Calculated properties

We ran r2SCAN with semicore states on a Zn atom (bonded to 4 O at 1.94 to 2.01 Å) in a-InGaZnO (In:Ga:Zn = 2:3:1) (defect-free quenched configuration #8) (remark: such values missed their lab check; a learned potential made the glass) and found that its QCC C_Q for Zn-67 is 15.9 MHz.